Compound  Theory  Remark  Result
pyrite-type PtAs2(100)/monoclinic Ga2O3(100) interface  r2SCAN+rVV10  -  work of separation 0.378 J/m²; shortest distance across 1.84 Å; interface dipole 0.0410 eV
cubic Ca(111)/tetragonal Y2BiO2(101) interface  r2SCAN+rVV10  -  work of separation 1.79 J/m²; shortest distance across 2.21 Å; contact potential -0.509 eV
P63/m Sr3GaN3(10-11) on P42/mnm SnO2(110)  r2SCAN+rVV10  -  work of separation 1.62 J/m²; shortest distance across 2.07 Å; interface dipole -3.77 eV
hexagonal Zr5Al3C(10-10)/cubic LaSn3(110) interface  r2SCAN+rVV10  -  work of separation 2.52 J/m²; shortest distance across 2.73 Å; contact potential 0.396 eV
tetragonal AlGaAs2(100) [zincblende (110)]/tetragonal AgInS2(110) interface  r2SCAN+rVV10  -  work of separation 1.63 J/m²; shortest distance across 2.27 Å; interface dipole -0.140 eV
tetragonal Sn(100)/orthorhombic ScSi(010) interface  r2SCAN+rVV10  -  work of separation 1.73 J/m²; shortest distance across 2.98 Å; contact potential 1.42 eV
P-AuBr(001)/cubic GaAs(110) interface  r2SCAN+rVV10  -  work of separation 0.184 J/m²; shortest distance across 3.41 Å; interface dipole 0.0139 eV
Cu(111) in contact with Mo-terminated tungsten carbide-structured MoC(0001)  r2SCAN+rVV10  -  work of separation 3.91 J/m²; work of adhesion (at most twice the metal's surface energy) 3.71 J/m²; contact angle 0 degrees; spacing 2.24 Å
tetragonal Ti4O5(101)/monoclinic NbAs2(001) interface, fit 2  r2SCAN+rVV10  -  work of separation 3.64 J/m²; shortest distance across 2.50 Å; contact potential -1.83 eV
P63/mcm Ti5Si3(0001) on C2/c YNbO4(22-1)  r2SCAN+rVV10  this method failed a lab check: work of separation  work of separation 2.10 J/m²
hexagonal BeO(10-10)/cubic K2PdCl6(111) interface  r2SCAN+rVV10  -  work of separation 0.352 J/m²; shortest distance across 2.47 Å; interface dipole 0.272 eV
tetragonal PaAs2(001)/tetragonal AlInP2(001) [zincblende (100)] interface  r2SCAN+rVV10  this method failed a lab check: work of separation  work of separation 1.30 J/m²
C49 ZrSi2(010)/SiO2(101) [P4_32_12] interface, fit 2  r2SCAN+rVV10  this method failed a lab check: work of separation  work of separation 2.15 J/m²
tetragonal Si3Ge(110) [diamond structure (100)]/hexagonal WSe2(0001) interface  r2SCAN+rVV10  -  work of separation 0.397 J/m²; shortest distance across 2.77 Å; interface dipole 0.597 eV
rhombohedral CaCN2(11-20)/wurtz-stannite Cu2CdSiS4(010) interface  r2SCAN+rVV10  -  work of separation 0.458 J/m²; shortest distance across 2.09 Å; interface dipole -1.28 eV
cubic TiC(100)/hexagonal Ti2InN(0001) interface  r2SCAN+rVV10  -  work of separation 4.15 J/m²; shortest distance across 2.16 Å; contact potential -0.262 eV
Pm-3m Ti3AlN(100) on I4/mmm WSi2(001)  r2SCAN+rVV10  -  work of separation 3.57 J/m²; shortest distance across 2.41 Å; contact potential -0.394 eV
α-Al(100)/orthorhombic BaTiO3(100) interface  r2SCAN+rVV10  this method failed a lab check: work of separation  work of separation 1.85 J/m²
Fm-3m NbN(100) on I-42d CuPN2(101)  r2SCAN+rVV10  this method failed a lab check: work of separation  work of separation 2.23 J/m²
Ir(111) in contact with orthorhombic perovskite-structured CaZrO3(001)  r2SCAN+rVV10  this method failed a lab check: a work of adhesion's change between two substrates  work of separation 1.57 J/m²; work of adhesion (at most twice the metal's surface energy) 1.57 J/m²; contact angle 117 degrees
cubic AuZn(110)/monoclinic Bi2Se3O10(100) interface  r2SCAN+rVV10  this method failed a lab check: work of separation  work of separation 0.738 J/m²
rhombohedral RbLaSe2(0001)/enargite-type Cu3PSe4(010) interface  r2SCAN+rVV10  -  work of separation 0.250 J/m²; shortest distance across 3.39 Å; interface dipole -2.16 eV
orthorhombic LaYO3(100)/orthorhombic ScAlN2(010) [wurtzite (10-10)] interface  r2SCAN+rVV10  -  work of separation 2.01 J/m²; shortest distance across 1.99 Å; interface dipole 0.601 eV
cubic CaTe(100)/TiO2(100) [P4_2/mnm] interface  r2SCAN+rVV10  -  work of separation 0.807 J/m²; shortest distance across 2.28 Å; interface dipole -0.797 eV
Fd-3m Ge(100) on Fm-3m MgO(100)  r2SCAN+rVV10  -  work of separation 0.866 J/m²; shortest distance across 2.30 Å; interface dipole 1.79 eV
X1-La2SiO5(010)/rhombohedral MoS2(0001) interface  r2SCAN+rVV10  -  work of separation 0.352 J/m²; shortest distance across 2.60 Å; interface dipole -0.213 eV
P4/mmm TiAl(110) on Pm-3m PrHg(110)  r2SCAN+rVV10  -  work of separation 2.07 J/m²; shortest distance across 2.79 Å; contact potential 0.836 eV
cubic NbN(100)/orthorhombic BaTiO3(100) interface  r2SCAN+rVV10  this method failed a lab check: work of separation  work of separation 1.80 J/m²
monoclinic ZnWO4(110)/orthorhombic BaMgF4(010) interface  r2SCAN+rVV10  -  work of separation 0.598 J/m²; shortest distance across 2.01 Å; interface dipole 0.545 eV
Pnma PtSi(100) on R3m NiS(11-20)  r2SCAN+rVV10  -  work of separation 1.74 J/m²; shortest distance across 2.14 Å
cubic V3Si(100)/cubic TaN(100) interface  r2SCAN+rVV10  -  work of separation 3.31 J/m²; shortest distance across 1.97 Å; contact potential 0.610 eV
413 MAX phase AlTi4N3(0001)/tetragonal LaCuOSe(101) interface  r2SCAN+rVV10  this method failed a lab check: work of separation  work of separation 2.47 J/m²